formula	space group	system	method	remark	result
monoclinic Ga2InO6Y	Cm	-	GW (G0W0@PBE)	-	calculated band gap 3.30 eV
rhombohedral Cr4MgSe8	R3m	-	MACE-MPA-0 (machine-learned potential)	doubtful	compression modulus 38 GPa
YGaAlN3	P3m1	-	PET-MAD-S 1.6+D3(BJ) (machine-learned potential)	-	ΔE_f -1.12 eV/atom
tetragonal GaIn2N3	I-4m2	-	PBEsol	-	atomic volume 14.0 Å^3/atom
Al2GeO5	Pnma	on the lattice of Al2SiO5	PBE	-	calculated direct band gap 3.996 eV
Ti2NbN3	Immm	+2.25% biaxial strain in the (001) plane	rev-vdW-DF2	-	density of states within about 0.2 eV of the Fermi energy 0.442 states/eV per atom
gallium monoselenide	-	ultrathin sheet, isotropic in-plane strain of +1.6%	PBEsol	-	ionisation energy 5.80 eV
tetragonal Ba3O9Ti2Zr	P4mm	+2.4% strain applied along the [100] axis	PBEsol	-	c 12.04 Å; mass density 6.120 g cm⁻³; mean NN distance 2.150 Å; distance from titanium to the closest atom in its first coordination shell 1.884 Å; largest Ti–ligand distance in the first coordination shell 2.076 Å; mean ε_trans -0.628 %